Ti2MoHg in Fm-3m, #225 by DFT-r2SCAN → bulk modulus B_0 159 GPa
Y3IrO in Cmcm, #63 by r2SCAN+rVV10 → bulk modulus B_0 105 GPa